First-principles data

Q: What does DFT (r2SCAN) give for v_{Al}^0 (next to 8 Al and 4 V) in tetragonal VMn2Al5 (space group I4/mmm, No. 139) (32-atom supercell, referenced to the pure elements) (remark: doubtful)?
A: The formation energy is 1.59 eV.

Task: estimate the hybrid DFT (HSE06) result for Al_{Ti}^0 in rhombohedral Ti2AlC (space group R-3m, No. 166) (28-atom supercell, referenced to the pure elements) (remark: doubtful: it includes the strain energy of another functional's geometry).
Answer: formation energy 1.86 eV

Task: estimate the DFT (r2SCAN) result for V_{F}^0 (site 3 of 3) in monoclinic CaCoF5 (space group C2/c, No. 15) (28-atom supercell, referenced to the pure elements) (remark: not the ground state).
Answer: formation energy 2.93 eV

Task: estimate the hybrid DFT (HSE06) result for a neutral Ga vacancy (next to 2 Ga and 10 Sc) in Sc7Ga3N2 (space group Cmmm) (24-atom cell, from the pure elements) (remark: doubtful: it includes the strain energy of another functional's geometry).
Answer: formation energy 3.03 eV

Task: estimate the hybrid DFT (HSE06) result for Al_{Ru}^0 (site 2 of 2) in tetragonal Ru2CoAl3 (space group P4/nmm, No. 129) (24-atom supercell, referenced to the pure elements) (remark: doubtful: it includes the strain energy of another functional's geometry).
Answer: formation energy 0.20 eV

Task: estimate the SG4 result for V_{Sn}^0 (site 1 of 2) in monoclinic MgSn2HgSe4 (space group P2/m, No. 10) (32-atom supercell, referenced to the pure elements).
Answer: formation energy 0.79 eV

Q: What does DFT (r2SCAN) give for H_{i}^0 in orthorhombic Rb2CoNi2S4 (space group Fmmm, No. 69) (36-atom supercell, referenced to the pure elements)?
A: The formation energy is 0.32 eV.

Q: What does hybrid DFT (HSE06) give for V_{Nb}^0 in hexagonal NbPtCu (space group P-6m2, No. 187) (36-atom supercell, referenced to the pure elements) (remark: doubtful: it includes the strain energy of another functional's geometry)?
A: The formation energy is 3.47 eV.

Task: estimate the mBEEF result for H_{i}^0 in cubic Hf2Rh6C (space group Fm-3m, No. 225) (36-atom supercell, referenced to the pure elements) (remark: doubtful: it includes the strain energy of another functional's geometry).
Answer: formation energy 0.47 eV

Task: estimate the DFT (PBEsol) result for a neutral Ag interstitial in Ag4Al3 (space group R3m) (28-atom cell, Al-rich).
Answer: formation energy 3.92 eV

Q: What does MACE-MPA-0 (machine-learned potential) give for V_{Al}^0 (next to 2 Al and 3 Ni) in triclinic Y3NiAl3 (space group P-1, No. 2) (28-atom supercell, referenced to the pure elements)?
A: The formation energy is 2.07 eV.

Q: What does DFT (r2SCAN) give for a neutral Zn vacancy (site 4 of 4) in Rh2PdZn9 (space group P4/mmm) (48-atom cell, from the pure elements)?
A: The formation energy is 0.92 eV.